Computed values

We ran rev-vdW-DF2 on rhombohedral tungsten disulphide (+1.2% uniaxial strain along [1-100]) and found that its E_strained − E_unstrained is 1.718 meV per atom and its uniaxial tensile stress (negative in compression) is 2.651 GPa.
We ran PET-OMat-S (machine-learned potential) on CdZn₄Se₂Te₃ in R3m (+2% uniaxial strain along [1-100], other dimensions held) and found that its E_strained − E_unstrained is 2.538 meV per atom and its uniaxial tensile stress (negative in compression) is 1.407 GPa.
When Al₃P₂Sb in I4̄m2 (-2% biaxial strain in the (001) plane) is calculated with DFT-r2SCAN, the E_strained − E_unstrained is 7.224 meV per atom and the mean biaxial stress (tension positive) is -2.548 GPa.
We ran vdW-DF-cx on Cs₂KRbCa₄Sb₄ in I4mm (-1.5% uniaxial strain along [100]) and found that its E_strained − E_unstrained is 0.945 meV per atom and its uniaxial tensile stress (negative in compression) is -0.495 GPa.
When Sn2AsS in R-3m (-2.4% uniaxial strain along [11-20]) is calculated with HISS (remark: doubtful), the E_strained − E_unstrained is 1.554 meV per atom.
We ran PET-OMAD-S (machine-learned potential) on Mg₂Cd₃S₄Se in Imm2 (+1.5% biaxial strain in the (001) plane) and found that its E_strained − E_unstrained is 1.448 meV per atom and its mean biaxial stress (tension positive) is 0.635 GPa.
We ran DFT-PBEsol on indium(II) sulfide in Pnnm (-3.6% biaxial strain in the (100) plane) and found that its E_strained − E_unstrained is 11.80 meV per atom and its mean biaxial stress (tension positive) is -2.263 GPa.
We ran DFT-r2SCAN on In3AlP3As in Amm2 (+1.2% biaxial strain in the (010) plane) and found that its E_strained − E_unstrained is 3.120 meV per atom and its mean biaxial stress (tension positive) is 1.650 GPa.
When Si₂SnGe in Cc (-1% uniaxial strain along [001]) is calculated with DFT (LDA), the E_strained − E_unstrained is 0.951 meV per atom and the uniaxial tensile stress (negative in compression) is -1.323 GPa.
We ran DFT (LDA) on SnGe₂Si₅ in Pmm2 (-3.6% biaxial strain in the (100) plane) and found that its E_strained − E_unstrained is 29.32 meV per atom and its mean biaxial stress (tension positive) is -5.985 GPa.
When NaCl-type gallium(II) telluride (+6.75% shear strain between [001] and [110]) is calculated with DFT-HSE06 (remark: doubtful), the E_strained − E_unstrained is 0.721 meV per atom.
We ran vdW-DF-C09 on HfSnS₄ in P3m1 (+1.5% biaxial strain in the (0001) plane, other dimensions held) and found that its E_strained − E_unstrained is 5.016 meV per atom and its mean biaxial stress (tension positive) is 2.315 GPa.
When GaInAsSb in P3m1 (-0.75% biaxial strain in the (11-20) plane) is calculated with DFT (LDA), the E_strained − E_unstrained is 1.139 meV per atom and the mean biaxial stress (tension positive) is -0.861 GPa.
When MgLaCu2 in Fm-3m (+2.4% biaxial strain in the (111) plane) is calculated with optB88-vdW (remark: doubtful), the E_strained − E_unstrained is 2.972 meV per atom.
We ran WC on zinc telluride in P6₄22 (-2.4% biaxial strain in the (11-20) plane) and found that its E_strained − E_unstrained is 10.61 meV per atom and its mean biaxial stress (tension positive) is -2.863 GPa.
We ran DFT (LDA) on Si₄C₃Ge in P4̄3m (+3% biaxial strain in the (001) plane, other dimensions held) and found that its E_strained − E_unstrained is 25.94 meV per atom and its mean biaxial stress (tension positive) is 10.68 GPa.
We ran EAM (force field) on Cu₂Al₃ in P3̄m1 (-1% uniaxial strain along [11-20]) and found that its E_strained − E_unstrained is 1.097 meV per atom and its uniaxial tensile stress (negative in compression) is -2.573 GPa.
We ran DFT-PBEsol on anticotunnite lithia (+0.5% uniaxial strain along [010]) and found that its E_strained − E_unstrained is 0.090 meV per atom and its uniaxial tensile stress (negative in compression) is 0.756 GPa.
We ran DFT-HSE06 on Pb3SnSe4 in R-3m (-3% biaxial strain in the (0001) plane) and found that its E_strained − E_unstrained is 13.18 meV per atom and its mean biaxial stress (tension positive) is -2.390 GPa.
When Bi₂ScAlO₆ in R3 (+1.5% biaxial strain in the (0001) plane, other dimensions held) is calculated with r2SCAN+D3(BJ), the E_strained − E_unstrained is 5.989 meV per atom and the mean biaxial stress (tension positive) is 5.028 GPa.
We ran DFT-PBEsol on Cs₂SeF₂Cl₄ in I4/mmm (+2.25% uniaxial strain along [110], other dimensions held) and found that its E_strained − E_unstrained is 0.693 meV per atom and its uniaxial tensile stress (negative in compression) is 0.356 GPa.
We ran DFT-r2SCAN on Ba₃Sr₃As₂PBr₃ in Cm (+2.4% biaxial strain in the (010) plane) and found that its E_strained − E_unstrained is 6.828 meV per atom and its mean biaxial stress (tension positive) is 1.234 GPa.
We ran PBEsol+D3 on Al₃As₂Sb in P3m1 (+2% biaxial strain in the (0001) plane) and found that its E_strained − E_unstrained is 8.728 meV per atom and its mean biaxial stress (tension positive) is 2.651 GPa.
We ran DFT-PBEsol on Ge₅Si in P3m1 (+0.8% uniaxial strain along [0001]) and found that its E_strained − E_unstrained is 0.653 meV per atom and its uniaxial tensile stress (negative in compression) is 1.177 GPa.